Formula & Symmetry & Method & Remark & Energy of mixing from Cu3SbS4 and Cu3SbTe4 in the I-42m structure [meV/atom] \\
\hline
triclinic Cu3SbTe2S2 & P1 & GAM & doubtful: it includes the strain energy of another functional's geometry & 36.10 \\